Calculated properties

TASK run on Se vacancy near the interface of amorphous HfO2 on monolayer WSe2, 1.6 Å into the monolayer WSe2 from interface 1, at a site bonded to 3 W (remark: one site in one model; one charge is only metastable; the same calculation in HSE06 missed its lab check) finished: ε(-1/-2) − E_VBM (monolayer WSe2) = 1.68 eV